Calculated properties

formula, functional, remark, adsorption energy referenced to the isolated gas-phase atom (negative if bound) [eV]
a single Zr adatom on Cu(100), r²SCAN+rVV10, this method missed its lab check on metal adatoms, -4.338
single Ti adatom on 1.5% biaxially tensile-strained Mo(110), RPBE, the same calculation in r2SCAN+rVV10 missed its lab check on metal adatoms, -4.666
gallium adatom on aluminum (100), RPBE, the same calculation in r2SCAN+rVV10 missed its lab check on metal adatoms, -2.439
"adsorbed Ti monomer on compressively strained Rh(111) (1.5%, biaxial)", RPBE, the same calculation in r2SCAN+rVV10 missed its lab check on metal adatoms, -5.848